ordered Sb2S1.5SeTe0.5 (P3m1, No. 156); HSE06+D3(BJ) (remark: doubtful: it includes the strain energy of another functional's geometry); formation energy: -0.23 eV/atom
CsCl-type RuSi (Pm-3m); r²SCAN; formation energy: -0.64 eV/atom [lab value: RuSi (phase not stated): formation enthalpy = -15.9 kcal/mol (298 K)]
In2TiN3 (Cmmm, No. 65); r2SCAN+SOC; formation energy: -0.35 eV/atom
MoNi7 (Fm-3m, No. 225); r2SCAN-L (remark: doubtful: it includes the strain energy of another functional's geometry); formation energy: 0.05 eV/atom
VNi7 (Fm-3m, No. 225); optB86b-vdW (remark: doubtful: it includes the strain energy of another functional's geometry); formation energy: -0.09 eV/atom
Au2NbSe (R-3m, No. 166); HSE; formation energy: 0.35 eV/atom
W2VS5Te (P3m1, No. 156); HSE06+D3(BJ); formation energy: -0.87 eV/atom
Ni3GeSe2 (P63/mmc, No. 194); r2SCAN+D3(BJ); formation energy: -0.24 eV/atom
Al3NAs2 (P-3m1, No. 164); r²SCAN; formation energy: -0.22 eV/atom
Zr4FeCu3 (P4/mmm, No. 123); HSE; formation energy: -0.07 eV/atom
ordered NaBr0.5I0.5 (Imma, No. 74); r²SCAN; formation energy: -1.74 eV/atom
Pb2HgSTeSe (Cm, No. 8); GGA-PBEsol; formation energy: -0.31 eV/atom
Ni2Cu2Zn (R-3m); HSE; formation energy: 0.00 eV/atom
IrNi2Si6 (I4/mmm, No. 139); MACE-MPA-0 (machine-learned potential); formation energy: -0.41 eV/atom
ZrTaHf6 (Amm2, No. 38); HSE; formation energy: 0.12 eV/atom
SrNiSeO6 (P312, No. 149); HSE; formation energy: -1.33 eV/atom
Sn2PtS6 (C2/m); optPBE-vdW; formation energy: -0.51 eV/atom
La5Ag4Sn (P4/mmm, No. 123); OFR2 (remark: doubtful: it includes the strain energy of another functional's geometry); formation energy: -0.35 eV/atom
PbMnWO6 (P312); r²SCAN; formation energy: -2.05 eV/atom
ordered ZrSi1.25Ge0.75 (Cm, No. 8); HSE; formation energy: -0.68 eV/atom
Mn2Fe5Co (P3m1, No. 156); GGA-PBEsol; formation energy: -0.03 eV/atom
Pd4Co3Sn2 (C2/m, No. 12); PET-OMat-S (machine-learned potential); formation energy: -0.15 eV/atom
Al2ZrO5 (Cmcm, No. 63); MACE-MPA-0 (machine-learned potential); formation energy: -3.24 eV/atom
Al6N2P3As (P3m1); MACE-MPA-0 (machine-learned potential); formation energy: -0.63 eV/atom